First-principles data

Pb2CdSnTe4 (P4mm), -0.8% biaxial strain in the (110) plane by r²SCAN (remark: without LO-TO splitting) -> highest zone-center phonon 123 cm-1
MoIr2Al (P4/mmm), on the lattice of MoNi2Al by GGA-PBEsol -> lowest optical phonon at the zone centre (negative if imaginary) 144.0 cm⁻¹
ZnAl2Se2S2 (P2) by GGA-PBEsol -> transverse speed of sound in a polycrystal 2.796 km/s, elastic Debye temperature 331.6 K
BaSrCa2P2O (I4mm) by GGA-PBEsol -> formation energy -1.73 eV/atom
Sc₃AlO₆ (R3̄, rhombohedral) by MACE-MPA-0 (machine-learned potential) -> formation energy -3.57 eV/atom
SrNiBr6 (R-3m), on the lattice of RaNiBr6 by rSCAN -> calculated band gap 0.00 eV
Nb₂MoPt (P4/mmm, tetragonal) by MACE-MPA-0 (machine-learned potential) -> shear modulus (Hill average) 61.77 GPa, Young's modulus (Hill average) 168.9 GPa, elastic constant C11 317.6 GPa, elastic constant C12 189.8 GPa, elastic constant C13 162.4 GPa, elastic constant C33 262.4 GPa
BeCdZn₂Se₄ (Cm, monoclinic) by GGA-PBEsol -> static dielectric constant 10.2